Computed values

monoclinic Cs₂Br₅Cl (space group P2₁/m) was studied in r2SCAN+rVV10, where its formation energy per atom equals -1.17 eV atom⁻¹.
Within DFT-PBEsol, cubic Li₂CaGa (space group Fm3̄m) is found to have a formation energy per atom of -0.22 eV atom⁻¹.
Within DFT-HSE06, monoclinic thallous selenite (space group C2) is found to have a calculated lowest direct bandgap of 4.00 eV.
Within the Bethe-Salpeter equation (on r2SCAN's bands), orthorhombic Li₃GaAl₂O₆ (space group Pna2₁) is found to have a BSE-calculated electron–hole binding energy of the lowest-lying spin-singlet exciton of 0.737 eV.
Within r2SCAN+rVV10, tetragonal KAgBr₄ (space group I4/mcm) is found to have a mass density of 4.02 g/cc, a decomposition energy (negative if stable) of 91 meV atom⁻¹ and an E_coh per atom of 2.42 eV atom⁻¹.
orthorhombic K₄MgMoN₄ (space group I222) (gap: HSE06, wavelength: 589, thickness: 500) was studied in PBEsol with independent particles and HSE06's gap, at 589 nm, where its real part of the refractive index at 589 nm (provided the direct gap exceeds the photon energy) equals 2.22 and its refractive-index anisotropy Δn at 589 nm (when below the direct energy gap) equals 0.263.
rhombohedral Na₃AuS₂ (space group R3̄c) was studied in G0W0 with spin-orbit coupling, where its calculated electronic band gap equals 4.31 eV.
Li2AuSn2 (space group I41/amd) was studied in DFT-r2SCAN, where its energy width of the hyperbolic regime equals 0.00 eV, its C*_ab equals 11, its color coordinate L* equals 65, its a* value equals 4, its yellowness (b*) equals -10 and its smallest principal value of ħω_p equals 4.14 eV.